Relaxed structures from a DFT study of these cases:
- an O vacancy with added H near the interface of GeO2 on Ge(001)
- an O vacancy near the interface of GeO2 on Ge(001)

They can include metastable forms and reference structures, such as a clean host or a free molecule. Learned potentials proposed many of the starting structures, and made any amorphous part.

A periodic cell (Ge124H7O62, charge +3), relaxed in HSE06:
193
Lattice="11.3532 0 0 0 11.3532 0 0.4811 -0.3806 28.5721" pbc="T T T"
O 4.945 4.857 0.1
H 4.257 9.334 0.075
O 5.743 0.565 0.569
O 3.114 2.81 0.827
O 8.525 8.231 0.774
H 11.104 5.418 1.016
Ge 7.16 1.353 1.324
Ge 1.994 7.437 1.33
Ge 9.719 9.456 1.311
Ge 1.937 1.635 1.462
Ge 4.229 4.021 1.491
Ge 10.136 4.355 1.54
Ge 3.814 9.179 1.516
Ge 7.402 7.11 1.635
Ge 8.551 11.166 2.648
Ge 0.124 2.727 2.749
Ge 0.131 8.377 2.672
Ge 2.996 11.17 2.746
Ge 5.852 2.773 2.823
Ge 2.895 5.608 2.751
Ge 5.687 8.335 2.859
Ge 8.677 5.584 3.016
Ge 10.018 1.235 4.082
Ge 4.443 1.239 4.169
Ge 1.495 4.168 4.19
Ge 7.139 9.833 4.172
Ge 1.463 9.852 4.16
Ge 7.203 4.145 4.305
Ge 4.347 6.882 4.274
Ge 10.156 7.018 4.27
Ge 2.961 2.694 5.53
Ge 8.648 2.658 5.586
Ge 2.903 8.389 5.574
Ge 8.619 8.425 5.571
Ge 11.401 11.224 5.591
Ge 0.138 5.547 5.678
Ge 5.756 5.509 5.706
Ge 5.8 11.224 5.658
Ge 1.51 1.295 6.963
Ge 7.231 1.277 7.05
Ge 10.038 4.099 7.022
Ge 7.215 6.984 7.006
Ge 4.343 9.786 7.009
Ge 10.007 9.81 7.043
Ge 4.336 4.063 7.056
Ge 1.547 6.966 7.063
Ge 5.781 2.668 8.45
Ge 11.465 2.688 8.425
Ge 8.607 5.536 8.409
Ge 5.774 8.368 8.425
Ge 11.437 8.368 8.437
Ge 2.912 11.216 8.388
Ge 2.945 5.516 8.463
Ge 8.612 11.213 8.482
Ge 4.328 1.252 9.835
Ge 7.19 4.127 9.83
Ge 1.525 9.785 9.825
Ge 10.057 1.276 9.866
Ge 1.512 4.092 9.869
Ge 4.379 6.936 9.86
Ge 10.017 6.934 9.854
Ge 7.179 9.774 9.87
Ge 8.625 2.732 11.228
Ge 2.948 8.368 11.245
Ge 2.932 2.663 11.281
Ge 5.771 5.503 11.28
Ge 11.44 5.512 11.265
Ge 8.601 8.349 11.285
Ge 5.701 11.162 11.25
Ge 11.474 11.178 11.253
Ge 7.135 1.3 12.538
Ge 1.52 6.954 12.648
Ge 1.543 1.196 12.696
Ge 4.327 4.108 12.709
Ge 10.036 4.107 12.702
Ge 7.168 6.918 12.699
Ge 4.316 9.758 12.742
Ge 10.066 9.765 12.673
Ge 8.565 -0.095 13.894
Ge 11.478 2.63 14.046
Ge 5.716 2.603 14.056
Ge 2.878 5.526 14.124
Ge 8.627 5.56 14.109
Ge 5.74 8.322 14.139
Ge 11.507 8.341 14.131
Ge 2.896 11.13 14.22
Ge 7.245 9.816 15.345
Ge 10.01 1.184 15.369
Ge 7.267 3.978 15.394
Ge 1.484 4.043 15.503
Ge 4.387 1.163 15.579
Ge 10.111 6.902 15.556
Ge 4.193 7.053 15.649
Ge 1.505 9.697 15.742
Ge 5.463 5.157 16.452
Ge 9.147 8.909 16.565
Ge 8.879 2.794 16.795
Ge 10.884 10.756 16.754
Ge 5.943 -0.212 16.867
Ge 3.135 2.843 16.863
Ge 11.24 5.213 16.914
O 4.415 4.045 17.25
O 9.861 4.166 17.257
Ge 2.884 8.355 17.388
H 6.805 0.653 17.791
O 10.861 0.217 18.344
H 0.44 5.585 18.273
O 8.33 2.221 18.377
O 2.482 2.417 18.446
O 8.379 8.622 18.366
Ge 4.652 9.781 18.421
H 7.431 8.831 18.513
O 2.038 7.352 18.653
O 4.001 -0.207 19.314
O 10.613 7.496 19.544
O 5.854 8.867 19.52
O 7.046 4.352 19.61
O 1.091 9.685 19.604
Ge 8.384 3.197 19.819
Ge 0.949 7.973 19.878
Ge 11.19 10.867 19.891
O 4.103 4.16 19.972
Ge 9.245 8.466 19.971
Ge 2.77 3.033 20.05
O 9.939 3.928 20.05
O 9.739 10.034 20.483
O 1.387 3.916 20.598
Ge 5.641 4.564 20.639
O 5.507 6.293 20.897
Ge 6.254 7.834 20.857
O 7.998 7.764 20.943
Ge 4.13 0.337 20.953
O 0.427 0.702 20.966
O 3.104 1.714 21.142
O 8.107 2.168 21.195
O 5.766 0.783 21.341
Ge 11.148 3.908 21.307
O 1.25 7.652 21.554
O 3.74 10.222 21.832
Ge 6.64 2.081 22.125
O 5.898 3.668 22.103
O 10.955 5.433 22.085
O 10.844 2.717 22.522
Ge 11.474 1.102 22.648
O 5.788 8.344 22.552
Ge 0.45 6.732 22.831
O 10.336 -0.042 23.238
Ge 4.502 9.575 23.24
O 1.552 1.056 23.628
O 10.449 7.542 23.622
O 6.955 1.73 23.78
O 3.53 3.022 23.8
O 7.749 6.35 23.752
O 1.759 6.289 23.894
Ge 6.183 7.057 23.947
O 4.7 6.149 24.005
O 3.362 8.619 24.087
O 5.198 10.872 24.101
H 4.114 3.567 24.335
O 8.04 10.542 24.484
Ge 3.206 6.947 24.61
Ge 6.685 0.253 24.659
Ge 2.209 2.302 24.671
Ge 9.299 6.704 24.669
Ge 9.673 -0.225 24.856
O 0.961 3.485 24.914
O 10.112 5.246 25.127
O 6.131 8.306 25.133
O 10.434 9.774 25.611
H 9.693 1.062 25.655
Ge 11.265 4.282 26.039
O 8.75 7.639 26.035
O 2.845 1.557 26.102
O 6.48 0.71 26.313
O 3.118 6.744 26.321
O 1.659 10.262 26.405
Ge 7.13 8.037 26.572
O 10.36 3.018 26.833
O 0.52 7.747 26.862
Ge 11.543 9.454 26.898
Ge 2.67 0.141 27.09
O 0.911 5.108 27.208
O 6.402 6.59 27.188
O 4.224 10.721 27.316
Ge 1.749 6.641 27.471
O 6.925 9.488 27.482
Ge 5.934 10.955 27.544
O 8.064 4.33 27.656
Ge 9.303 3.219 28.234
Ge 6.898 5.407 28.412
O 10.849 9.876 28.439
O 1.813 0.552 28.54
O 8.567 1.648 28.546

A periodic cell (Ge124H7O62, charge +2, net moment 1 μB), relaxed in HSE06:
193
Lattice="11.3532 0 0 0 11.3532 0 0.4811 -0.3806 28.5721" pbc="T T T"
O 4.946 4.86 0.104
H 4.256 9.339 0.075
O 5.754 0.561 0.557
O 3.115 2.813 0.829
O 8.528 8.234 0.777
H 11.104 5.421 1.015
Ge 7.163 1.353 1.324
Ge 1.996 7.437 1.329
Ge 9.721 9.46 1.315
Ge 1.938 1.638 1.468
Ge 4.23 4.024 1.497
Ge 10.138 4.359 1.543
Ge 3.814 9.182 1.516
Ge 7.402 7.115 1.638
Ge 0.133 8.378 2.673
Ge 8.552 11.169 2.653
Ge 0.126 2.731 2.754
Ge 5.854 2.773 2.824
Ge 2.896 5.611 2.756
Ge 2.996 11.172 2.751
Ge 5.686 8.339 2.862
Ge 8.677 5.587 3.019
Ge 10.018 1.24 4.088
Ge 4.443 1.242 4.175
Ge 1.496 4.172 4.197
Ge 7.139 9.837 4.177
Ge 1.463 9.854 4.165
Ge 7.203 4.146 4.308
Ge 4.346 6.886 4.278
Ge 10.156 7.022 4.273
Ge 2.962 2.698 5.538
Ge 8.649 2.662 5.593
Ge 2.903 8.392 5.581
Ge 8.618 8.429 5.577
Ge 11.401 11.227 5.597
Ge 5.755 5.513 5.709
Ge 0.138 5.552 5.685
Ge 5.801 11.228 5.665
Ge 1.51 1.3 6.969
Ge 10.038 4.104 7.028
Ge 7.212 6.988 7.011
Ge 4.343 9.79 7.016
Ge 10.007 9.815 7.049
Ge 7.231 1.282 7.058
Ge 4.337 4.068 7.065
Ge 1.546 6.971 7.071
Ge 11.466 2.694 8.433
Ge 8.603 5.54 8.413
Ge 5.773 8.373 8.434
Ge 11.435 8.372 8.446
Ge 2.913 11.223 8.395
Ge 5.783 2.673 8.462
Ge 2.945 5.522 8.473
Ge 8.612 11.217 8.491
Ge 4.328 1.255 9.846
Ge 7.191 4.134 9.843
Ge 1.526 9.791 9.831
Ge 10.057 1.283 9.874
Ge 1.512 4.098 9.88
Ge 4.379 6.94 9.871
Ge 10.01 6.938 9.858
Ge 7.176 9.782 9.881
Ge 8.625 2.735 11.243
Ge 2.941 2.675 11.292
Ge 5.769 5.507 11.293
Ge 11.43 5.519 11.27
Ge 8.593 8.349 11.29
Ge 2.945 8.374 11.254
Ge 5.703 11.171 11.267
Ge 11.477 11.186 11.259
Ge 7.123 1.321 12.558
Ge 1.516 6.952 12.648
Ge 1.548 1.207 12.701
Ge 4.332 4.113 12.73
Ge 10.035 4.113 12.719
Ge 7.164 6.928 12.714
Ge 10.062 9.769 12.668
Ge 4.32 9.756 12.755
Ge 8.562 -0.089 13.886
Ge 5.747 2.647 14.095
Ge 11.486 2.635 14.061
Ge 2.885 5.549 14.118
Ge 8.604 5.549 14.124
Ge 11.505 8.348 14.122
Ge 5.714 8.299 14.167
Ge 2.903 11.143 14.223
Ge 7.237 9.816 15.329
Ge 9.984 1.207 15.364
Ge 1.513 4.058 15.497
Ge 7.171 4.09 15.468
Ge 10.105 6.904 15.538
Ge 4.39 1.186 15.576
Ge 4.247 6.93 15.669
Ge 1.507 9.703 15.729
Ge 9.15 8.92 16.539
Ge 8.831 2.849 16.737
Ge 10.884 10.776 16.73
Ge 5.938 -0.212 16.858
Ge 3.197 2.903 16.868
Ge 11.246 5.216 16.893
Ge 5.624 5.312 16.92
O 4.497 4.004 17.316
O 9.906 4.134 17.26
Ge 2.902 8.31 17.306
H 6.801 0.64 17.793
O 10.887 0.225 18.33
O 8.336 2.22 18.331
H 0.436 5.607 18.251
O 8.376 8.638 18.348
O 2.493 2.451 18.438
Ge 4.627 9.755 18.378
H 7.421 8.811 18.485
O 2.035 7.358 18.615
O 3.982 -0.238 19.295
O 10.611 7.514 19.527
O 5.821 8.826 19.501
O 7.042 4.312 19.628
O 1.108 9.69 19.624
Ge 8.387 3.159 19.788
Ge 0.956 7.973 19.843
Ge 9.245 8.489 19.945
Ge 11.204 10.873 19.873
Ge 2.777 3.051 20.042
O 4.069 4.232 20.044
O 9.925 3.915 20.055
O 9.745 10.054 20.463
O 1.379 3.896 20.62
Ge 5.648 4.542 20.661
Ge 6.26 7.826 20.841
Ge 4.124 0.32 20.923
O 8.005 7.802 20.937
O 0.434 0.706 20.962
O 5.593 6.258 21.03
O 3.139 1.724 21.121
O 8.115 2.103 21.149
O 5.771 0.714 21.336
Ge 11.134 3.891 21.305
O 1.254 7.617 21.518
O 3.702 10.233 21.836
Ge 6.657 2.021 22.09
O 5.899 3.596 22.098
O 10.938 5.411 22.098
O 10.822 2.703 22.526
O 5.781 8.363 22.537
Ge 11.464 1.094 22.639
Ge 0.445 6.723 22.803
O 10.334 -0.06 23.23
Ge 4.488 9.578 23.223
O 1.538 1.053 23.631
O 10.448 7.538 23.603
O 6.993 1.679 23.747
O 7.742 6.352 23.729
O 3.52 3.018 23.797
O 1.745 6.292 23.886
Ge 6.171 7.059 23.905
O 4.689 6.146 23.99
O 3.354 8.618 24.077
O 5.191 10.856 24.11
H 4.1 3.57 24.328
O 8.041 10.502 24.49
Ge 6.69 0.224 24.645
Ge 9.291 6.704 24.643
Ge 3.198 6.946 24.594
Ge 2.197 2.301 24.665
Ge 9.671 -0.244 24.846
O 0.953 3.489 24.907
O 10.094 5.248 25.127
O 6.117 8.288 25.116
H 9.678 1.046 25.643
O 10.447 9.768 25.608
Ge 11.255 4.287 26.03
O 8.742 7.637 26.012
O 2.829 1.562 26.102
O 6.49 0.7 26.296
O 3.111 6.742 26.307
O 1.666 10.258 26.416
Ge 7.12 8.027 26.549
O 10.356 3.021 26.829
O 0.518 7.747 26.875
Ge 11.546 9.454 26.903
Ge 2.669 0.147 27.092
O 0.904 5.109 27.201
O 6.4 6.586 27.188
O 4.226 10.735 27.316
Ge 1.751 6.638 27.467
O 6.916 9.477 27.463
Ge 5.94 10.953 27.532
O 8.063 4.329 27.661
Ge 9.307 3.222 28.236
Ge 6.899 5.41 28.416
O 10.843 9.883 28.439
O 1.813 0.558 28.543
O 8.573 1.65 28.547

A periodic cell (Ge124H7O62, charge +1), relaxed in HSE06:
193
Lattice="11.3532 0 0 0 11.3532 0 0.4811 -0.3806 28.5721" pbc="T T T"
O 4.956 4.856 0.115
H 4.263 9.344 0.075
O 5.782 0.541 0.549
O 3.122 2.814 0.836
O 8.54 8.235 0.785
H 11.116 5.424 1.018
Ge 7.177 1.347 1.322
Ge 2.008 7.432 1.321
Ge 9.731 9.464 1.316
Ge 1.945 1.639 1.474
Ge 4.239 4.022 1.506
Ge 10.149 4.362 1.542
Ge 3.822 9.183 1.515
Ge 7.412 7.116 1.639
Ge 0.147 8.38 2.667
Ge 8.565 11.171 2.658
Ge 0.135 2.737 2.759
Ge 5.866 2.768 2.824
Ge 2.906 5.614 2.759
Ge 3.006 11.173 2.754
Ge 5.696 8.343 2.861
Ge 8.688 5.59 3.02
Ge 10.027 1.246 4.092
Ge 4.451 1.246 4.179
Ge 1.505 4.179 4.201
Ge 7.146 9.842 4.18
Ge 1.47 9.857 4.165
Ge 7.211 4.149 4.307
Ge 4.355 6.893 4.279
Ge 10.165 7.029 4.272
Ge 2.971 2.706 5.542
Ge 8.657 2.67 5.596
Ge 2.911 8.399 5.583
Ge 8.628 8.436 5.578
Ge 11.41 11.234 5.597
Ge 5.765 5.52 5.709
Ge 0.146 5.561 5.688
Ge 5.81 11.234 5.67
Ge 1.516 1.308 6.969
Ge 10.045 4.114 7.03
Ge 7.219 6.997 7.01
Ge 4.348 9.798 7.019
Ge 7.239 1.292 7.062
Ge 4.345 4.08 7.068
Ge 1.554 6.982 7.075
Ge 10.014 9.825 7.052
Ge 11.473 2.703 8.434
Ge 8.61 5.551 8.414
Ge 5.782 8.383 8.436
Ge 2.919 11.233 8.397
Ge 5.791 2.686 8.466
Ge 2.954 5.535 8.479
Ge 11.443 8.385 8.45
Ge 8.622 11.23 8.497
Ge 4.332 1.27 9.845
Ge 7.2 4.149 9.847
Ge 1.532 9.806 9.837
Ge 10.065 1.298 9.883
Ge 1.516 4.11 9.88
Ge 4.389 6.955 9.878
Ge 10.014 6.952 9.858
Ge 7.179 9.797 9.882
Ge 2.944 2.689 11.292
Ge 8.635 2.755 11.252
Ge 5.778 5.519 11.301
Ge 11.434 5.533 11.267
Ge 2.956 8.395 11.259
Ge 8.597 8.365 11.288
Ge 5.709 11.191 11.266
Ge 11.484 11.201 11.271
Ge 7.127 1.34 12.559
Ge 1.518 6.968 12.636
Ge 1.559 1.226 12.711
Ge 4.334 4.121 12.733
Ge 10.043 4.137 12.73
Ge 7.172 6.946 12.719
Ge 10.061 9.782 12.671
Ge 4.328 9.787 12.761
Ge 8.552 -0.078 13.886
Ge 5.752 2.655 14.104
Ge 11.496 2.657 14.072
Ge 2.882 5.569 14.103
Ge 8.623 5.582 14.138
Ge 11.507 8.353 14.106
Ge 2.919 -0.177 14.242
Ge 5.727 8.333 14.161
Ge 7.266 9.82 15.345
Ge 9.982 1.222 15.352
Ge 1.525 4.082 15.51
Ge 7.164 4.12 15.456
Ge 4.419 1.196 15.626
Ge 4.221 6.972 15.629
Ge 10.107 6.963 15.56
Ge 1.486 9.728 15.697
Ge 9.112 8.925 16.647
Ge 8.825 2.867 16.722
Ge 10.861 10.777 16.714
Ge 5.583 5.356 16.813
Ge 3.235 2.955 16.889
Ge 11.241 5.247 16.889
Ge 5.958 11.106 16.898
O 9.895 4.159 17.23
Ge 2.869 8.348 17.284
O 4.491 4.083 17.388
H 6.814 0.618 17.826
H 6.184 6.005 18.067
O 11.027 0.284 18.28
O 8.363 2.207 18.312
H 0.419 5.592 18.264
O 8.326 8.669 18.251
Ge 4.597 9.739 18.401
O 2.533 2.531 18.468
O 1.978 7.373 18.554
O 3.956 -0.214 19.281
O 10.576 7.546 19.54
O 1.134 9.694 19.63
O 7.084 4.257 19.67
O 5.358 8.683 19.673
Ge 8.429 3.111 19.788
Ge 0.913 7.979 19.813
Ge 9.176 8.585 19.757
Ge 11.237 10.896 19.827
O 9.981 3.846 20.039
Ge 2.837 3.117 20.073
O 4.116 4.318 20.127
O 9.749 10.121 20.347
O 1.426 3.929 20.675
Ge 5.721 4.528 20.731
Ge 6.259 7.834 20.831
Ge 4.122 0.325 20.911
O 7.979 7.987 20.885
O 0.472 0.707 20.95
O 3.208 1.774 21.128
O 8.158 2.03 21.131
O 5.819 6.206 21.234
O 5.79 0.644 21.331
Ge 11.163 3.876 21.314
O 1.258 7.574 21.477
O 3.639 10.298 21.882
Ge 6.7 1.942 22.071
O 5.935 3.509 22.122
O 10.914 5.381 22.12
O 10.844 2.684 22.533
O 5.757 8.377 22.54
Ge 11.474 1.068 22.621
Ge 0.43 6.72 22.768
O 10.339 -0.088 23.206
Ge 4.47 9.58 23.207
O 1.527 1.032 23.647
O 10.443 7.532 23.593
O 7.063 1.597 23.723
O 7.733 6.34 23.713
O 3.523 2.994 23.799
Ge 6.149 7.042 23.839
O 1.719 6.3 23.878
O 4.662 6.132 23.971
O 3.335 8.621 24.067
O 5.194 10.822 24.137
H 4.066 3.6 24.309
O 8.058 10.435 24.508
Ge 6.71 0.168 24.637
Ge 9.278 6.696 24.617
Ge 3.182 6.947 24.569
Ge 2.19 2.291 24.661
Ge 9.682 -0.277 24.822
O 0.964 3.498 24.904
O 10.076 5.243 25.134
O 6.095 8.236 25.097
H 9.677 1.016 25.615
O 10.483 9.755 25.595
Ge 11.253 4.29 26.017
O 8.735 7.625 25.996
O 2.81 1.562 26.111
O 6.519 0.674 26.286
O 3.097 6.743 26.288
O 1.689 10.233 26.445
Ge 7.105 8 26.515
O 10.366 3.018 26.825
O 0.504 7.741 26.919
Ge 11.553 9.45 26.912
Ge 2.674 0.147 27.1
O 0.9 5.105 27.199
O 6.398 6.571 27.196
O 4.236 10.752 27.335
O 6.898 9.444 27.445
Ge 1.756 6.629 27.459
Ge 5.956 10.938 27.523
O 8.068 4.318 27.67
Ge 9.323 3.218 28.233
Ge 6.909 5.406 28.42
O 10.831 9.897 28.436
O 1.816 0.559 28.552
O 8.595 1.645 28.552

A periodic cell (Ge124H7O62, charge +1), relaxed in HSE06:
193
Lattice="11.3532 0 0 0 11.3532 0 0.4811 -0.3806 28.5721" pbc="T T T"
O 5.006 4.856 0.146
H 4.341 9.3 0.085
O 5.804 0.562 0.593
O 8.574 8.251 0.825
O 3.158 2.845 0.86
H 11.15 5.449 1.037
Ge 7.205 1.369 1.338
Ge 2.032 7.439 1.306
Ge 9.763 9.484 1.336
Ge 1.967 1.666 1.453
Ge 4.278 4.043 1.535
Ge 10.184 4.379 1.548
Ge 3.858 9.18 1.514
Ge 7.451 7.126 1.675
Ge 0.192 8.404 2.671
Ge 3.042 11.194 2.723
Ge 8.604 11.202 2.671
Ge 0.177 2.764 2.767
Ge 5.909 2.797 2.847
Ge 2.944 5.648 2.77
Ge 5.733 8.366 2.878
Ge 8.738 5.609 3.043
Ge 10.067 1.28 4.102
Ge 4.479 1.271 4.172
Ge 1.546 4.212 4.205
Ge 1.514 9.893 4.161
Ge 7.183 9.876 4.185
Ge 7.252 4.183 4.33
Ge 4.392 6.924 4.297
Ge 10.213 7.061 4.281
Ge 3.015 2.744 5.542
Ge 8.704 2.707 5.61
Ge 2.954 8.442 5.59
Ge 8.674 8.477 5.577
Ge 0.106 11.273 5.603
Ge 0.198 5.6 5.695
Ge 5.81 5.563 5.729
Ge 5.848 11.274 5.668
Ge 1.562 1.356 6.976
Ge 10.095 4.16 7.037
Ge 7.271 7.053 7.021
Ge 4.394 9.844 7.022
Ge 7.278 1.331 7.065
Ge 4.384 4.121 7.077
Ge 1.6 7.025 7.081
Ge 10.057 9.867 7.054
Ge 2.973 -0.066 8.399
Ge 0.173 2.758 8.443
Ge 8.67 5.61 8.417
Ge 5.836 8.449 8.445
Ge 8.667 -0.077 8.5
Ge 5.838 2.734 8.468
Ge 3 5.587 8.49
Ge 11.488 8.431 8.451
Ge 7.252 4.208 9.831
Ge 1.58 9.86 9.824
Ge 4.383 1.324 9.854
Ge 10.115 1.349 9.879
Ge 1.56 4.17 9.901
Ge 4.446 7.016 9.874
Ge 10.07 7.007 9.875
Ge 7.223 9.867 9.908
Ge 8.689 2.824 11.232
Ge 3.016 8.467 11.244
Ge 5.762 -0.074 11.305
Ge 11.541 -0.099 11.258
Ge 3.002 2.748 11.3
Ge 5.843 5.583 11.287
Ge 11.49 5.599 11.305
Ge 8.647 8.424 11.296
Ge 7.19 1.458 12.585
Ge 1.608 7.047 12.645
Ge 1.61 1.28 12.704
Ge 4.408 4.193 12.72
Ge 10.07 4.187 12.742
Ge 7.221 7.002 12.723
Ge 10.117 9.847 12.66
Ge 4.36 9.859 12.769
Ge 8.624 0.014 13.861
Ge 11.537 2.699 14.056
Ge 2.996 5.642 14.103
Ge 5.769 8.398 14.142
Ge 11.58 8.433 14.091
Ge 5.828 2.804 14.155
Ge 8.655 5.64 14.165
Ge 2.958 -0.097 14.265
Ge 7.309 9.907 15.265
Ge 10.035 1.288 15.371
Ge 1.571 4.171 15.438
Ge 10.193 7.002 15.512
Ge 4.53 1.276 15.609
Ge 7.214 4.255 15.622
Ge 4.288 7.067 15.671
Ge 1.5 9.817 15.719
Ge 9.157 8.964 16.5
Ge 10.836 10.803 16.734
Ge 8.907 2.924 16.77
Ge 3.211 2.976 16.821
Ge 6.02 -0.207 16.871
Ge 11.321 5.301 16.875
Ge 5.751 5.673 17.087
O 10.028 4.173 17.277
Ge 2.878 8.431 17.253
O 4.417 4.327 17.524
H 6.881 0.629 17.816
O 8.368 8.674 18.07
H 0.603 5.612 18.21
O 8.434 2.183 18.314
O 2.437 2.486 18.336
Ge 4.679 9.704 18.292
O 10.711 0.126 18.379
H 4.329 4.186 18.525
O 2.077 7.423 18.548
O 10.656 7.401 19.298
O 4.038 11.041 19.254
Ge 6.305 6.994 19.386
O 5.554 8.579 19.35
O 6.97 4.078 19.631
Ge 9.136 8.247 19.576
O 1.008 9.676 19.63
Ge 8.382 3.026 19.828
Ge 0.919 7.944 19.769
Ge 10.972 10.699 19.909
Ge 2.652 2.84 20.032
O 4.142 3.81 19.956
O 9.88 3.847 20.098
O 7.892 7.193 20.184
O 9.607 9.709 20.434
O 1.344 3.806 20.604
Ge 5.628 4.383 20.727
O 5.463 6.102 20.691
Ge 4.048 0.165 20.912
O 11.458 0.597 20.983
O 2.883 1.458 21.033
O 8.082 1.963 21.172
O 5.644 0.742 21.3
Ge 11.102 3.851 21.334
O 1.216 7.55 21.439
O 3.599 10.16 21.875
Ge 6.623 1.909 22.127
O 10.935 5.379 22.094
O 5.904 3.522 22.196
O 10.795 2.687 22.572
O 5.729 8.355 22.596
Ge 11.279 1.019 22.665
Ge 0.444 6.709 22.778
Ge 4.485 9.451 23.195
O 10.08 -0.034 23.294
O 3.394 2.854 23.61
O 10.462 7.515 23.608
O 1.344 0.937 23.672
O 7.733 6.392 23.727
O 7.008 1.522 23.754
O 1.753 6.252 23.84
Ge 6.153 7.152 23.815
H 3.931 3.525 24.041
O 4.706 6.125 23.984
O 3.281 8.604 24.122
O 5.088 10.815 24.097
Ge 2.116 2.204 24.599
Ge 9.265 6.699 24.626
Ge 3.213 6.917 24.558
Ge 6.59 0.098 24.67
O 7.951 10.367 24.657
Ge 9.555 -0.298 24.945
O 0.985 3.484 24.916
O 10.082 5.236 25.121
O 6.067 8.226 25.195
O 10.495 9.759 25.603
H 9.549 0.961 25.786
O 2.84 1.489 26.01
Ge 11.254 4.283 26.006
O 8.75 7.613 26.034
O 6.41 0.669 26.304
O 3.085 6.679 26.28
O 1.708 10.198 26.499
Ge 7.122 8.014 26.555
O 10.374 3.008 26.823
Ge 11.553 9.438 26.924
O 0.493 7.728 26.952
Ge 2.676 0.149 27.096
O 0.878 5.093 27.214
O 6.418 6.615 27.303
Ge 1.757 6.609 27.444
O 6.923 9.462 27.505
O 4.212 10.763 27.475
Ge 5.946 10.933 27.576
O 8.113 4.349 27.692
Ge 9.354 3.23 28.24
O 10.841 9.912 28.449
O 1.804 0.673 28.511
Ge 6.952 5.419 28.462
O 8.613 1.664 28.564
